Calculated properties

## cubic SrTiO3, iron at the strontium position (Fe_Sr)
r2SCAN meta-GGA results
Fe local moment for q = 0 (PAW sphere): 3.62 μ_B
Fe local moment for q = -1 (PAW sphere): 3.32 μ_B

## Si2ON2 in Cmc2_1, No. 36, interstitial iron atom (Fe_i)
r2SCAN meta-GGA results
remark: a lower state may be missing
Fe local moment for q = +1 (PAW sphere): 2.87 μ_B
Fe local moment for q = -1 (PAW sphere): 1.14 μ_B
Fe local moment for q = -3 (PAW sphere): 0.57 μ_B

## scandium aluminum nitride (ScAl7N8) in Cm, No. 8, iron at the scandium position (Fe_Sc), an ordered alloy
r2SCAN meta-GGA results
Fe local moment for q = 0 (PAW sphere): 3.88 μ_B
Fe local moment for q = -1 (PAW sphere): 3.40 μ_B